First-principles data

We ran r2SCAN+SOC on a neutral tin monovacancy (V(Sn)) (next to 4 S and 2 Se) in TiSnS2Se2 (Cm) (calculated in a cell of 36 atoms) and found that its N(E) within ~0.4 eV of E_F is 0.171 states/eV per atom. When barium niobium oxide (Ba2Nb2O7) (C2/m) is calculated with r2SCAN+rVV10, the theoretical direct band gap is 4.677 eV. We ran r2SCAN on the (001) facet of VMo2 intermetallic (I4/mmm) (13.8 Å slab) and found that its work function φ is 3.94 eV. When a neutral ruthenium monovacancy (V(Ru)) in ordered RuCl2.5I0.5 (Amm2) (calculated in a cell of 32 atoms) is calculated with r2SCAN+D3(BJ), the mean outward NN displacement Δr around the defect is -0.016 Å and the max. displacement of host atoms is 0.337 Å. When cesium calcium selenide (Cs2CaSe2) (Ibam) is calculated with HSE06, the lattice parameter a is 8.059 Å, the b is 14.35 Å, the c-axis length is 7.373 Å, the ρ_calc is 3.614 g/cm^3, the mean NN distance is 3.144 Å and the closest atom–atom distance is 2.842 Å. When a neutral calcium-on-gold antisite (Ca(Au)) (next to 12 Au) in CaAu7 intermetallic (Fm-3m) (calculated in a cell of 32 atoms) is calculated with r2SCAN, the mean outward NN displacement Δr around the defect is 0.038 Å and the max. displacement of host atoms is 0.038 Å. We ran HSE06 on the (11-20) facet of calcium magnesium arsenide (CaMg5As4) (P-3m1) (4.3 Å slab) and found that its electron affinity is 3.08 eV. We ran LDA on cadmium tungsten selenide (CdWSe4) (Pnc2) (remark: doubtful: it includes the strain energy of another functional's geometry) and found that its formation energy is -0.16 eV/atom. We ran HSE06 on a substitutional cobalt impurity at the copper site (Co(Cu)) in Y4RuCu2Zn intermetallic (R-3m) (sublattice concentration 1/8) and found that its N(E) within ~0.4 eV of E_F is 0.519 states/eV per atom. We ran PBEsol+D3 on the (11-20) facet of strontium indium aluminum germanide (SrInAlGe2) (P3m1) (4.4 Å slab) and found that its IP is 4.08 eV. We ran r2SCAN+rVV10 on Si substituting for O in AgNCO (Cmcm) (12.5% Si) and found that its M_tot per cell is 2 μ_B and its maximum atom-resolved spin moment is 0.167 μ_B. When a neutral potassium-on-silver antisite (K(Ag)) in rubidium potassium silver antimonide (Rb2KAg3Sb2) (R-3m) (calculated in a cell of 32 atoms) is calculated with r2SCAN, the max. displacement of host atoms is 0.494 Å. When the (010) facet of Rb2H2Te (C2/c) (8.9 Å slab) is calculated with HSE06, the IP is 3.99 eV. When a neutral oxygen monovacancy (V(O)) (next to 3 Si and 1 Zn) in Zn2Si3O8 (C2/m) (calculated in a cell of 39 atoms) is calculated with HSE06, the mean outward NN displacement Δr around the defect is -0.132 Å and the max. displacement of host atoms is 0.643 Å. We ran r2SCAN+rVV10 on a substitutional strontium impurity at the potassium site (Sr(K)) (site 1 of 2) in potassium scandium thallium chloride (K2ScTlCl6) (R3) (sublattice concentration 1/8) and found that its M_tot per cell is 1 μ_B and its maximum atom-resolved spin moment is 0.227 μ_B. When the (010) surface of NiV2O6 (Amm2) (10.7 Å film) is calculated with PBEsol, the maximum atom-resolved spin moment is 1.514 μ_B. When the (0001) facet of barium nickel fluoride (Ba2NiF6) (P-3m1) (9.0 Å slab) is calculated with HSE06, the theoretical band gap is 5.87 eV. We ran r2SCAN on a substitutional hydrogen impurity at the oxygen site (H(O)) (site 7 of 8) in SrZrP2O8 (P-1) (sublattice concentration 1/32) and found that its M_tot per cell is 1 μ_B and its maximum atom-resolved spin moment is 0.375 μ_B. We ran SOGGA11-X on a substitutional germanium impurity at the nitrogen site (Ge(N)) in CdCN2 (R-3m) (6.25% Ge doping) and found that its theoretical maximum gap around the Fermi energy is 1.597 eV, its theoretical energy gap between occupied and unoccupied states is 0.000 eV, its M_tot per cell is 1 μ_B and its maximum atom-resolved spin moment is 0.288 μ_B. We ran BEEF-vdW on the (10-10) facet of NbCo intermetallic (P6_3/mmc) (4.3 Å slab) and found that its work function φ is 4.39 eV. When the (100) facet of Ti2BN (Cmcm) (6.2 Å slab) is calculated with HSE06 (remark: doubtful: it includes the strain energy of another functional's geometry), the surface formation energy is 3.16 J/m2. When the (110) facet of Y5PdIn4 intermetallic (P4/mmm) (9.9 Å slab) is calculated with HSE06, the N(E) within ~0.2 eV of E_F is 0.546 states/eV per atom. We ran HISS on the (11-20) facet of indium zinc vanadium fluoride (InZnVF6) (P312) (5.3 Å slab) and found that its electron affinity is 2.28 eV. We ran HSE06 on the (111) facet of titanium aluminum carbide (Ti6Al2C) (Fm-3m) (14.1 Å slab) and found that its N(E) within ~0.2 eV of E_F is 0.327 states/eV per atom, its electron spin polarization in an energy window around E_F is -68.92 % and its maximum atom-resolved spin moment is 0.817 μ_B. We ran LDA on the (11-20) facet of cadmium indium oxide (Cd2In2O5) (R3m) (5.3 Å slab) and found that its electron affinity is 5.25 eV. When Cs substituting for Sr (6-fold site) in Sr2RuAgO6 (R3) (1 in 8) is calculated with PBEsol, the lattice parameter a is 5.769 Å, the c-axis length is 13.89 Å, the avg. dopant–NN distance (6 neighbors) is 2.891 Å and the lattice volume change on a per-atom basis is 1.890 %. We ran HSE06 on a neutral O interstitial in Cu6BiO8 (Fm-3m) (30-atom cell, from the pure elements) (remark: doubtful: it includes the strain energy of another functional's geometry) and found that its formation energy is 1.53 eV. When the (10-10) facet of hafnium chromium phosphide (HfCrP) (P-62m) (22.7 Å slab) is calculated with r2SCAN (remark: doubtful), the work function φ is 4.00 eV. We ran HSE06 on the (100) surface of LaRhNiSnSb (P4/nmm) (6.6 Å film) (remark: doubtful: it includes the strain energy of another functional's geometry) and found that its surface formation energy is 1.19 J/m2. We ran r2SCAN on GaAl5P3As3 (Pmm2) and found that its lattice parameter a is 3.940 Å, its b is 3.941 Å and its c-axis length is 16.70 Å. When an atomically thin sheet of tantalum molybdenum selenide (TaMo4Se10) (P1) (1L nanosheet) is calculated with rVV10, the cleavage energy is 0.50 J/m2. When lanthanum gold sulfide (LaAuS2) (Pmma) is calculated with PBEsol, the lowest zone-centre optic mode frequency (negative when imaginary) is 25.90 1/cm.